| Compound | System | Functional | Remark | Result |
|---|---|---|---|---|
| amorphous Hf2Si2O5N2 | one He atom | PBE0-D3(BJ) on r2SCAN+rVV10 geometries | not checked against measurements; a learned potential made the glass; in some cells a structure isn't fully relaxed | median over 5 cells of the minimum solution energy (relative to the free gas, negative if bound) -0.02 eV |
| Al:CdS in the wurtzite (P6₃mc) structure at [Al] = 5.5×10²⁰ cm⁻³, i.e. 2.78% of the Cd sites | neutral dopants in a periodic supercell, lattice constants fixed at the undoped r2SCAN+rVV10 values, without SOC | LAK on r2SCAN geometries | not checked against measurements | EF relative to the CB edge (undoped host, equal number of excess electrons, jellium countercharge) 0.887 eV |
| 4H-SiC(000-1), with one H on each top C atom, after replacing 6.1 H per nm² by F | removal of one surface atom as SiF(g), 0.98 nm² cell | RPBE//r2SCAN+rVV10 | not checked against measurements; a rebuilt layer, which a real surface needn't reach; an upper bound; on the hexagonally stacked one of this polytype's two terraces | ΔE_removal at the most favorable site found, with any ligands drawn from the surface 7.82 eV |
| CH3CH2OH* dissociation to CH3CHOH* + H* on PF3/Rh(111) with 3.0 PF3 species/nm² | cell cross-section 1.01 nm^2 | rev-vdW-DF2 | not checked against measurements | ΔrE for separately adsorbed species -0.17 eV |